- ScZr2N3(10-10) (P-3m1, No. 164), 5.5 Å thick film: TM work function Φ 3.99 eV
- RhNi3, (100) film, about 8 Å thick ({0001} on the underlying hexagonal axes), with Pd for the outermost Ni: DFT-PBEsol work function Φ 5.35 eV
- Hf2In5, slab model of the (100) surface, around 10 angstroms thick, outermost indium swapped out for thallium: v2-sregTM work function Φ 3.84 eV
- ZrTa8Nb2(001) (C2/m, No. 12), 14.3 Å thick film: DFT (r2SCAN) work function Φ 3.78 eV